* Pb2MgWO6 (Pnma), at 300 K: r²SCAN size of cubic forces relative to harmonic forces in per cent for classical thermal motion 15, percent 4-phonon contribution to τ⁻¹ of heat-carrying phonons 13, wave-like tunneling share of κL in percent 42
* tetragonal Ru2YbP2 (I4/mmm, #139): r²SCAN averaged Yb self-IFC 93 N/m, averaged Ru self-IFC 272 N/m, averaged P self-IFC 201 N/m
* monoclinic Ti4Ag2O9 (C2/m, #12), negative charge carriers (e⁻): r2SCAN + spin-orbit coupling S (600 K, doping 1e+18 cm⁻³) -694 μV/K, S (600 K, doping 1e+19 cm⁻³) -496 μV/K, S (600 K, doping 1e+20 cm⁻³) -296 μV/K, S (600 K, doping 1e+21 cm⁻³) -89 μV/K
* hexagonal WFe2Ba3O9 (P63mc, #186), at 300 K: r2SCAN+U ω at 50% κph accumulation 52 cm^-1, ω at 90% κph accumulation 177 cm^-1